bixbyite-type In2O3(111) with 6.8 HCl per nm² adsorbed on the clean surface, A = 1.78 nm² per surface cell
functional: r2SCAN+rVV10
remark: a rebuilt layer, which a real surface needn't reach; from a provisional projection
initial-state average ICOHP of the back bonds to In left unbroken, for surface O that gains 1 added H neighbors: -4.00 eV
back-bond strength as mean ICOHP after modification, intact O–In bonds of surface O bonded to 1 added H: -3.18 eV